When Gd$_{2}$CuTiO$_{6}$ (#11) is calculated with r2SCAN+U, the V/N is 12 Å^3/atom.

When Zn$_{4}$As$_{8}$O$_{7}$ (#143) (carriers: electrons) is calculated with hybrid DFT (HSE06) (remark: or more), the HSE06 electron effective mass along the heaviest direction is 50 m0.